crystal & space group & system & theory & remark & result \\
\hline
CuAu-ordered AlAs₂Ga & P-4m2, No. 115 & Na interstitial defect, an ordered alloy & r²SCAN & - & sodium Bader net charge at a total defect charge of +1 0.79 e \\
Al₃N₄Y & Cm, No. 8 & Na on the Al site, an ordered alloy, on the 2a site with 4 N neighbours at a mean 1.95 Å & r²SCAN & - & sodium Bader net charge at a total defect charge of 0 0.81 e; sodium Bader net charge at a total defect charge of -1 0.81 e; sodium Bader net charge at a total defect charge of -2 0.81 e \\
tetragonal lead titanium oxide & - & Na on the Pb site & r²SCAN & - & sodium Bader net charge at a total defect charge of -1 0.90 e \\
beta-gallia & - & Na on the Ga site, on the 4i site with 6 O neighbours at a mean 1.99 Å & r²SCAN & - & sodium Bader net charge at a total defect charge of 0 0.86 e; sodium Bader net charge at a total defect charge of -2 0.86 e \\
c-boron monophosphide & - & Na on the B site & r²SCAN & - & sodium Bader net charge at a total defect charge of +2 0.78 e; sodium Bader net charge at a total defect charge of +1 0.78 e; sodium Bader net charge at a total defect charge of 0 0.78 e; sodium Bader net charge at a total defect charge of -1 0.78 e; sodium Bader net charge at a total defect charge of -2 0.77 e \\
ceria (cerium(IV) oxide) & Fm-3m, No. 225 & Na on the Ce site & r²SCAN & - & sodium Bader net charge at a total defect charge of +1 0.88 e; sodium Bader net charge at a total defect charge of 0 0.88 e; sodium Bader net charge at a total defect charge of -3 0.89 e \\
GeSi3 & P-4m2 & interstitial Na, an ordered alloy & r²SCAN & may be far off, from a poor partition & sodium Bader net charge at a total defect charge of +1 0.78 e \\
zinc-blende InAs & F-43m & interstitial Na & r2SCAN+rVV10 & - & sodium Bader net charge at a total defect charge of +1 0.80 e \\
alpha-tellurium(IV) oxide & - & Na interstitial defect & r²SCAN & this charge state isn't settled & sodium Bader net charge at a total defect charge of -1 0.85 e \\
alpha-trisilicon tetranitride & P31c, No. 159 & Na interstitial defect & r²SCAN & may be far off, from a poor partition & sodium Bader net charge at a total defect charge of +1 0.86 e \\
bixbyite In2O3 & Ia-3 & interstitial Na & r²SCAN & - & sodium Bader net charge at a total defect charge of +1 0.83 e \\
ferroelectric LiNbO3 & R3c & Na on Li's site & r²SCAN & this charge state isn't settled & sodium Bader net charge at a total defect charge of +4 0.87 e; sodium Bader net charge at a total defect charge of +3 0.88 e; sodium Bader net charge at a total defect charge of 0 0.86 e \\